DFT results

Compound & System & Theory & Shortest interfacial S-Zn bond, adsorbate S to substrate Zn [Å] & Shortest interfacial H-O bond, adsorbate H to substrate O [Å] \\
\hline
H₂S on the bare (101̄0) surface of wurtzite ZnO & coverage 0.75 per nm², reacted: split into SH (on Zn) and H (on O), 1 S-H bond opened & r2SCAN+rVV10 & 2.35 & 0.96 \\